With optPBE-vdW, we obtain for ZnZrBi (P4/nmm) an atomic volume of 23.5 Å3/atom.